Compound	Symmetry	Method	Remark	Excess enthalpy over a mechanical mixture of Pm-3m CoAl and Pm-3m CuAl [meV/atom]
monoclinic CoCu2Al3	C2/m	GGA-PBEsol	doubtful: the cell and its end members may not have kept one structure	-31.41